Simulation summary

Calculations on GaP (F-43m) with Be on 6.25% of the Ga sites (1.5×10²¹ cm⁻³) (periodic array of neutral dopants, at the undoped r2SCAN lattice, no spin-orbit coupling) with LAK on r2SCAN geometries (remark: not checked against measurements) yield a VBM shift upon doping, with host-core alignment of 0.100 eV, a retained spectral weight at the valence band maximum (VBM) of 99 %, a VBM weight on Be of 1.2 %, a conduction-band shift ΔEc relative to the undoped crystal, aligned at the host cores of 0.106 eV, an unfolded spectral weight of the conduction band minimum of 98 % and a percentage contribution of beryllium to the conduction band minimum (CBM) of 1.1 %.
With RPBE//rev-vdW-DF2, we obtain for the reaction Al(CH3)2Cl* → Al(CH3)Cl* + CH3* on Al-terminated γ-TiAl(110) precovered with 7.3 Br per nm² (1.37 nm² cell) (remark: the layer has a lower arrangement that the search missed; the barrier may be too high, as the path starts above the reactants' lowest state; the surface itself rearranges; may include a further rebuilding of the surface; it binds differently on the clean surface) a change in apparent activation energy relative to the clean surface, both measured from the gas phase of 1.59 eV.